Formula	Space group	Method	Result
rhombohedral ZnSiO<sub>3</sub>	R3c	rigid-ion Morse (force field)	C<sub>44</sub> 50.66 GPa; highest Γ-point phonon frequency of the simulation cell 935.8 cm-1; Poisson's ratio ν<sub>H</sub> in the Hill approximation 0.326; longitudinal sound speed in the polycrystalline material 7.390 km/s; shear sound speed (polycrystalline) 3.759 km/s; elastic Debye temperature θ<sub>D</sub> 606.3 K
KNS3	R3m	GGA-PBEsol	volume per atom 22.5 Å3/atom
tetragonal CaGaN	P4<sub>2</sub>/mmc	HISS	computed band-gap energy 0.00 eV
ZrTa2AlC2	P63mc	MACE-MPA-0 (machine-learned potential)	VRH shear modulus G 119.9 GPa; Young's modulus E in the Hill approximation 300.1 GPa; C<sub>11</sub> 372.1 GPa; C<sub>12</sub> 119.0 GPa; C<sub>13</sub> 130.7 GPa; C<sub>33</sub> 312.1 GPa